First-principles data

Within r2SCAN+rVV10, a C atom (in a molecule with no bond to the surface; bonded to 2 H and 2 C; one of 2 alike) of intact adsorbed 3-hexyne on (101) surface of α-cristobalite SiO2 bearing 2.4 trimethylsiloxy and 2.4 OH groups per square nanometer (θ = 0.61 nm⁻²) (remark: one of several forms of this termination; at best metastable, as a reacted form is lower) is found to have a C–H bond length of 1.10 Å, a minimum bond distance r_min(C–C) of 1.46 Å, a maximum bond distance r_max(C–C) of 1.53 Å and a height along the surface normal, measured from the adsorbate-free slab's topmost heavy atom of -0.1 Å.
Within r2SCAN+rVV10, a C atom (bonded to H, 2 C and Zr; one of 2 alike) of intact adsorbed ZrCp(NMe2)3 on hydroxylated m-ZrO2(-111) at a bridging OH coverage of 4.5 nm⁻² (θ = 0.75 nm⁻²) (remark: partly dissociated, with a bond stretched by over 18%; a bond of the surface opens) is found to have a C–H bond length of 1.08 Å, a minimum bond distance r_min(C–C) of 1.40 Å, a maximum bond distance r_max(C–C) of 1.43 Å, a C–Zr bond length of 2.84 Å and a height along the surface normal, measured from the adsorbate-free slab's topmost heavy atom of 3.3 Å.